Simulation summary

Formula & Space group & System & Functional & Remark & Result & experiment \\
\hline
Sr₂ZnTeO₆ & C2/m & (001)-plane biaxial strain: -0.75% & PET-MAD-S 1.6+D3(BJ) (machine-learned potential) & - & E_strained − E_unstrained 1.134 meV/atom; mean in-plane stress σ∥ (positive = tensile) -1.975 GPa & - \\
Fe3OF5 & C2/m & - & PBE+U & - & V/N 12.3 A^3/atom & - \\
Au2HgSiTe4 & I-42m & - & WC & - & formation energy from the elements 0.08 eV atom⁻¹ & - \\
ordered Ga₀.₅Al₀.₅P & Pmn2₁ & - & PET-MAD-S 1.6 (machine-learned potential) & - & V/N 20.4 A^3/atom & - \\
CuMnSeTe & R3m & - & PET-OMat-S (machine-learned potential) & not the ground state & V/N 20.0 A^3/atom & - \\
PdPtSn8 & C222 & +3% uniaxial strain along [100] & r2SCAN & - & applied uniaxial stress (σ > 0 for tension) 2.492 GPa & - \\
HfNiSi₄ & R3̄m & - & PET-OMat-S (machine-learned potential) & - & bulk modulus B 132 GPa & - \\
PdInSn₂ & P3̄m1 & - & PBEsol & - & crystal density 8.101 g/cm3; mean distance to the closest neighbouring atom 2.745 Å; lattice parameter along the a axis 4.475 Å; c 5.422 Å; Pd-site bond length averaged over the 8 nearest neighbours 2.762 Å & - \\
2H-SiC & P63mc & -0.75% biaxial strain in the (0001) plane & r2SCAN & - & lattice strain perpendicular to the (0001) planes 0.131 % & - \\
ordered In₀.₈Al₀.₂As & R3m & - & PBEsol & - & V/N 27.1 A^3/atom & - \\
thallium monochloride (TlCl) & Fm3̄m & - & PBE & - & bulk modulus B 18 GPa & TlCl (CsCl type, Pm-3m): bulk modulus 23.63 GPa (single crystal, 298 K, adiabatic, ultrasonic pulse) \\
ordered HgS₀.₆Se₀.₄ & Cm & - & PET-OMat-S (machine-learned potential) & - & V/N 28.5 A^3/atom & - \\
Ga₄As₃Bi & Pmm2 & +1.5% biaxial (001) strain at constant perpendicular cell length & r2SCAN & - & average DOS within approximately ±0.2 eV of the Fermi level 0.007 states/eV per atom; E_strained − E_unstrained 4.663 meV/atom; mean in-plane stress σ∥ (positive = tensile) 2.014 GPa & - \\
ordered In₀.₅Ga₀.₅P & Cm & - & SevenNet-0+D3(BJ) (machine-learned potential) & - & V/N 22.7 A^3/atom & - \\
Li₄CuMnO₄ & P2/m & - & revPBE & doubtful: it includes the strain energy of another functional's geometry & formation energy from the elements -1.35 eV atom⁻¹ & - \\
Li₄Cu₂Mn₂O₇ & C2/m & - & PBE+U & - & formation energy from the elements -1.76 eV atom⁻¹ & - \\
Pt & Fm-3m & - & EAM (force field) & - & bulk modulus B 281 GPa & bulk modulus 278.3 GPa (fcc) \\
ordered ZnGa₀.₅In₁.₅O₄ & R3̄m & - & MACE-MPA-0 (machine-learned potential) & - & C44 55.20 GPa; Hill-averaged Poisson ratio 0.314; longitudinal wave velocity of the polycrystalline aggregate 5.860 km/s; polycrystalline transverse sound velocity 3.054 km/s; Debye temperature (elastic) 437.1 K & - \\
CoFe & P6̄m2 & under +2.25% shear between [0001] and [112̄0] & PBE & not the ground state & mean distance to the closest neighbouring atom 2.500 Å; smallest first-neighbour distance of iron 2.500 Å; longest Fe–neighbour distance in the first coordination sphere 2.567 Å & - \\
HfW3S4O4 & Cmmm & - & r2SCAN & - & average DOS within approximately ±0.4 eV of the Fermi level 0.362 states/eV per atom & - \\
stishovite (silicon(IV) oxide) & - & - & r2SCAN & doubtful: it includes the strain energy of another functional's geometry & formation energy from the elements -2.80 eV atom⁻¹ & formation enthalpy -874.4 kJ/mol (stishovite, 298 K) \\
Sc3AlN4 & R-3m & +1.5% biaxial strain in the (10-10) plane, other dimensions held & PW91 & - & calculated lowest direct band-gap energy E_dir 1.469 eV & - \\
ordered Ta₀.₅Nb₀.₅O₂ & Pmmm & - & r2SCAN+rVV10 & - & average DOS within approximately ±0.4 eV of the Fermi level 0.388 states/eV per atom & - \\
CaV2O6 & C2/m & at 6 GPa & r2SCAN & - & reciprocal of the direction-averaged inverse hole effective mass 2.034 m_e & - \\